Simulation summary

| crystal | symmetry | case | theory | calculated E_g [eV] | expt. |
|---|---|---|---|---|---|
| cubic BaTiO3 | - | - | DFT (PBEsol) | 1.80 | band gap 3.41 eV (thermal gap from high-temperature equilibrium conductivity (above 600 C), conductivity minimum vs PO2) |
| Ba2SrTi3O9 | No. 123 | [001] axis strained uniaxially by -0.5% | hybrid DFT (HSE06) | 3.15 | - |
| HfSnS4 | No. 164 | - | HSE06@PBE | 1.77 | - |
| Ta2W | No. 69 | uniaxial ε_[100] = +1.5%, ε_⊥ = 0 | DFT-LDA | 0.00 | - |